Simulation summary

Formula & Symmetry & Theory & Remark & Result \\
\hline
Mo$_6$BiY$_{11}$Ba$_{18}$O$_{54}$ & P$\bar{1}$ & r2SCAN meta-GGA & or more & smallest principal effective mass of holes 50.00 m0; highest hole effective mass in any crystal direction 50 m0 \\
Ba$_2$SiTe$_2$S$_2$ & P2$_1$/m & r²SCAN+rVV10 & - & smallest principal effective mass of holes 0.34 m0; highest hole effective mass in any crystal direction 2.12 m0; splitting between the spin-up and spin-down valence band maxima 0.00 eV; separation ΔE between the top valence band and the next lower band at the hole band edge 0.51 eV \\
HfNiLa$_2$O$_6$ & P2$_1$/c & r²SCAN+U+rVV10 & - & smallest principal effective mass of holes 8.05 m0; highest hole effective mass in any crystal direction 17.53 m0; splitting between the spin-up and spin-down valence band maxima 0.00 eV; separation ΔE between the top valence band and the next lower band at the hole band edge 0.00 eV \\
AsS$_3$ & I2$_1$3 & r²SCAN+rVV10 & - & smallest principal effective mass of holes 2.87 m0; highest hole effective mass in any crystal direction 2.87 m0; splitting between the spin-up and spin-down valence band maxima 0.00 eV; separation ΔE between the top valence band and the next lower band at the hole band edge 0.02 eV \\
GaInF$_6$ & R$\bar{3}$ & r²SCAN+rVV10 & - & smallest principal effective mass of holes 5.82 m0; highest hole effective mass in any crystal direction 6.44 m0; splitting between the spin-up and spin-down valence band maxima 0.00 eV; separation ΔE between the top valence band and the next lower band at the hole band edge 0.14 eV \\